Calculated properties

| Crystal | Symmetry | Case | Method | Remark | Result |
|---|---|---|---|---|---|
| tetragonal ordered Mg0.5Cd0.5Se | P-4m2 | under biaxial strain of -2.4% in the (001) plane | DFT (r2SCAN) | - | a-axis length 4.176 angstrom; c-axis length 6.209 angstrom; ρ 4.518 g/cm³; mean distance to the closest neighbouring atom 2.581 angstrom; distance from selenium to the closest atom in its first coordination shell 2.560 angstrom; maximum distance from Se to its first-shell neighbors 2.645 angstrom |
| α-oxygen (O) | - | at p = 4.5 GPa | r²SCAN+D3(BJ) | - | maximum spin magnetic moment on a single atom 0.658 μ_B |
| triclinic AlPOTe2Se | P1 | - | DFT (r2SCAN) | - | electron band mass 0.80 mₑ |
| HfZrS3Se | Pm | - | rVV10 | doubtful | electron band mass 0.63 mₑ |